Calculated properties

Task: estimate the v2-sregTM result for TiNbMo2N4 (P-3m1).
Answer: theoretical electronic band gap 0.0 eV

Task: estimate the r2SCAN+rVV10 result for WSnS4 (P-6m2).
Answer: formation energy -0.5 eV/atom